Task: estimate the PBEsol on HSE06 geometries result for interstitial Ru in baddeleyite-type hafnium oxide (charge +2, spin 1, about Ci symmetry, nucleus: O with 4 Hf at 2.18 to 2.29 Å, 2.64 Å from the atom with the most spin, mean of 2 alike) (remark: the ground state is unsure; the sign means little, as η is near 1).
Answer: quadrupole coupling eQVzz/h of ¹⁷O 1.37 MHz

Q: What does PBEsol on HSE06 geometries give for interstitial Cu next to a substitutional C impurity at the O site in α-quartz silica (charge +1, spin 1, about C1 symmetry, nucleus: O with 2 Si at 1.64 to 1.68 Å and 1 Cu at 2.05 Å, 2.6 Å from the atom with the most spin) (remark: the ground state is unsure; the sign means little, as η is near 1)?
A: The quadrupole coupling eQVzz/h of ¹⁷O is 4.36 MHz.